## Au2Ga2Te3Se (space group C2, No. 5)
r2SCAN+rVV10 results
ΔE_f: -0.25 eV per atom

## Mg2Cu3Ge (space group P6_3/mmc, No. 194)
DFT-r2SCAN results
net magnetization: 0.00 μB per atom